- PuCu2Tl2Se4 (C2/m, monoclinic): r2SCAN+rVV10 ⟨V_Bader⟩(Tl) 29.5 Å3, ⟨V_Bader⟩(Cu) 13.6 Å3, ⟨V_Bader⟩(Pu) 19.6 Å3, ⟨V_Bader⟩(Se) 28.3 Å3
- MgCa6Sr (R-3m, rhombohedral): r2SCAN meta-GGA nearest-neighbour bond length d(Ca–Mg) 3.48 Å, nearest-neighbour bond length d(Sr–Mg) 3.67 Å
- NiFeV6 (Pm-3, cubic): r2SCAN meta-GGA V/N 12.4 A^3/atom
- BaAg2SnTe3S (P1): r2SCAN+rVV10 EFG V_zz (S) 11.5 ×10²¹ V/m², electric field gradient asymmetry η at the sulfur nucleus 0.69, absolute value of the nuclear quadrupole coupling constant of sulfur 19.3 MHz, highest nuclear quadrupole resonance frequency of sulfur 10.4 MHz
- alpha-Sn: r2SCAN meta-GGA ε_2^inter(3 eV) 19, ε_2^inter(5 eV) 6.2
- CaFe2O7B2 (R32, rhombohedral): r2SCAN+U modulus of rigidity 23.5 GPa, elastic modulus 64.6 GPa, negative ratio of transverse to axial strain 0.38, density ρ 2.78 g/cm³, bulk modulus −V(∂P/∂V) 87.0 GPa, universal anisotropy index (5G_V/G_R + K_V/K_R − 6) 3.3
- W2NbMnLi4O12 (P1, triclinic): r2SCAN+U absolute value of the nuclear quadrupole coupling constant of niobium 40.3 MHz, highest nuclear quadrupole resonance frequency of niobium 6.52 MHz
- C10H6F3LiN6 (P-1, triclinic): r2SCAN with spin–orbit coupling r2SCAN band gap with spin-orbit coupling 3.76 eV
- SnRbBrF2 (P2_1/m, monoclinic): HSE06 hybrid DFT theoretical VBM–CBM gap 3.93 eV
- HfLaSe3 (C2/m, monoclinic): r2SCAN+rVV10 EFG V_zz (La) 4.07 ×10²¹ V/m², electric field gradient asymmetry η at the lanthanum nucleus 0.77, absolute value of the nuclear quadrupole coupling constant of lanthanum 20.3 MHz, highest nuclear quadrupole resonance frequency of lanthanum 4.07 MHz, EFG V_zz (Hf) -5.49 ×10²¹ V/m², electric field gradient asymmetry η at the hafnium nucleus 0.42
- Pt2LuB (P6_222, hexagonal): r2SCAN meta-GGA ω_p 1.57 eV, rms Fermi velocity ⟨v_F²⟩^(1/2) 2.67 ×10⁵ m/s, ρ_0 × λ 60.3 ×10⁻¹⁶ Ω m², lowest Drude plasma frequency 1.41 eV, largest intraband plasma frequency 1.84 eV, ρλ product along the best axis 51.7 ×10⁻¹⁶ Ω m²
- Gd5As2O10Br (C2/m, monoclinic): HSE06 hybrid DFT theoretical VBM–CBM gap 4.30 eV
- ZnCuF6 (P-31c, trigonal): r2SCAN meta-GGA E_f -1.76 eV per atom
- FeCs4SbCl12 (P4/mmm, tetragonal): r2SCAN+U+rVV10 EFG V_zz (Cs) -3.36 ×10²¹ V/m², electric field gradient asymmetry η at the cesium nucleus 0.41, absolute value of the nuclear quadrupole coupling constant of cesium 0.279 MHz, highest nuclear quadrupole resonance frequency of cesium 0.059 MHz, EFG V_zz (Fe) 0.60 ×10²¹ V/m², electric field gradient asymmetry η at the iron nucleus 0.00
- Cu2Pd6Ge (C2/m, monoclinic): r2SCAN meta-GGA Pd 4d partial density of states at the Fermi level per eV per Pd atom 0.39, Cu 3d partial density of states at the Fermi level per eV per Cu atom 0.14, Ge 4s partial density of states at the Fermi level per eV per Ge atom 0.096, Ge 4p partial density of states at the Fermi level per eV per Ge atom 0.28
- Pd5HfSc4 (P4/mmm, tetragonal): r2SCAN meta-GGA reflection dip wavelength λ_dip 440 nm, reflectance at the dip 20 %